{"compound": "Au2Ga2Sb", "space_group": "P63/mmc", "system": "(0001) surface, 12.8 Å film", "method": "MGGAC", "workfunction [eV]": 4.42}
{"compound": "In2Pd4Ca", "system": "film with its surfaces parallel to the (100) planes, ca. 8 Å thick, in the ordered crystal's own setting", "method": "DFT-HSE06", "workfunction [eV]": 4.23}